DFT results

HSE06-D3(BJ)//r2SCAN+rVV10 run on clean AlN(11-20), neutral Sc atom on Al's site, 1.07 nm² cell (remark: its k-points omit Γ, so the gap may be too wide) finished: calculated slab band gap with Sc in the top atomic layer = 4.39 eV, highest occupied level of the slab with Sc in the top atomic layer, relative to vacuum = -6.07 eV, LUMO of the slab with Sc in the top atomic layer vs. vacuum = -1.68 eV, calculated gap between the slab's highest occupied and lowest unoccupied levels, surface states included, Sc in atomic layer 2 = 4.70 eV, E_HOMO (vs. vacuum), Sc in the first subsurface atomic layer = -6.60 eV, E_LUMO of the slab with Sc in the second atomic layer, referenced to the vacuum level = -1.90 eV
PBEsol on HSE06 geometries run on beta-Ga2O3 [C2/m, No. 12], F-Fe pair (FO–FeGa), charge 0, spin 2, on the O site with 3 Ga at a mean 1.91 Å and the Ga site with 6 O at a mean 2.00 Å, about C1 symmetry, nucleus: O with 3 Ga at 1.86 to 2.01 Å and 1 Fe at 2.19 Å, 2.19 Å from the atom with the most spin, mean of 2 alike (remark: the sign means little, as η is near 1) finished: C_Q(¹⁷O) = -2.92 MHz